compound, space group, system, functional, remark, result
W₃NbSe₈, P6̄m2, -, rev-vdW-DF2, -, volume per atom 20.9 A^3/atom
Mg₂HgZn₂S₅, I4̄m2, -, DFT (r2SCAN), -, hole effective mass (harmonic mean over directions) 0.635 m0
Pb₄Sn₂S₃Se₃, Cm, -, mBJ, doubtful, average electron effective mass 0.21 m0
MnAu8Cu2, C2/m, +1.5% biaxial strain in the (100) plane, hybrid DFT (HSE06), -, net magnetization 0.40 μB per atom